Computed values

Formula; Space group; Case; Theory; Remark; Isotropic ¹⁷⁷Hf hyperfine coupling a [MHz]; Axial ¹⁷⁷Hf hyperfine coupling b (A∥ = a + 2b) [MHz]
monoclinic hafnium(IV) oxide; -; titanium atom occupying a hafnium lattice site neighboring a zirconium atom occupying a hafnium lattice site, charge -1, spin 1/2, about C1 symmetry, nucleus: Hf with 7 O at 2.07 to 2.26 Å, 3.41 Å from the atom with the most spin; HSE06; "hardly checked against measurements for such a metal; the isotropic part lacks core polarization"; 4.97; -0.14
ordered Hf0.5Zr0.5O2; Pc, no. 7; carbon atom occupying an oxygen lattice site neighboring a gallium atom occupying a hafnium lattice site, polar orthorhombic phase, Hf and Zr in alternate (001) planes, charge 0, spin 1/2, on the O site with 2 Hf and 1 Zr at a mean 2.11 Å, about C1 symmetry, nucleus: Hf with 7 O at 2.09 to 2.29 Å, 3.06 Å from the atom with the most spin; r2SCAN on HSE06 geometries; "this charge is never the stable one; the isotropic part lacks core polarization"; 22.6; 1.07
HfSiO4; I41/amd; N on O's site next to Si on Hf's site, charge -2, spin 1/2, about C1 symmetry, nucleus: Hf with 7 O at 2.12 to 2.29 Å and 1 N at 2.15 Å, 3.05 Å from the atom with the most spin; HSE06; the isotropic part lacks core polarization; 7.93; -0.24
wurtzite aluminium nitride; P63mc, no. 186; hafnium atom occupying an aluminum lattice site neighboring a hafnium atom occupying an aluminum lattice site, charge -1, spin 1/2, about Cs symmetry, nucleus: Hf with 5 N at 2.04 to 2.93 Å, part of the defect and with the most spin, mean of 2 alike; HSE06; "hardly checked against measurements for such a metal; the orbital term is left out, and may be large; the isotropic part lacks core polarization"; 1.49; -6.74
zinc-blende GaAs; F-43m; Hf on Ga's site, charge 0, spin 1/2, about D2 symmetry, nucleus: Hf with 4 As at 2.58 to 2.59 Å, part of the defect and with the most spin; r2SCAN on HSE06 geometries; "hardly checked against measurements for such a metal; another electronic state than HSE06's; the orbital term is left out, and may be large; the isotropic part lacks core polarization"; 32.7; 6.81
monoclinic gallium sesquioxide; -; beryllium atom occupying a gallium lattice site neighboring a hafnium atom occupying a gallium lattice site, charge +1, spin 1/2, on the Ga site with 4 O at a mean 1.84 Å and the Ga site with 6 O at a mean 2.00 Å, about C1 symmetry, nucleus: Hf with 6 O at 2.02 to 2.13 Å, part of the defect, 4.68 Å from the atom with the most spin; HSE06; the isotropic part lacks core polarization; 0.04; 0.04